DFT results

rock salt YBi (space group Fm-3m, no. 225); derived from the RPA on formation and cohesion (on PBEsol's orbitals); RPA-calculated compound formation energy ΔEf per Bi -2.16 eV